Simulation summary

compound; symmetry; case; functional; remark; result
rock salt rubidium iodide; -; neutral missing iodine atom, q=0, unpaired electrons: 1; CCSD(T) embedded in RPA+; this method missed its lab check; formation energy (against half a free I2 molecule) 4.24 eV
Y5MgCu4 intermetallic; P4/mmm; (001) surface, terminated by Y over Cu and, on the other side, terminated by Mg over Y; r2SCAN meta-GGA; -; "mean surface energy 0.93 J/m²; mean tensile surface stress averaged over directions 1.0 N/m"